Calculated properties

## monoclinic hafnium oxide, Sn(Hf), charge state -2
DFT-r2SCAN results
q_Bader(Hf) for one atom 3.4 Å from the defect center: 2.64 e
average net Bader charge of 4 hafnium atoms at a distance of 3.5 Å from the defect centre: 2.64 e
q_Bader(Hf) for one atom 3.6 Å from the defect center: 2.64 e
q_Bader(O) for one atom 3.6 Å from the defect center: -1.31 e
q_Bader(O) for one atom 4.4 Å from the defect center: -1.29 e
q_Bader(O) for one atom 4.5 Å from the defect center: -1.35 e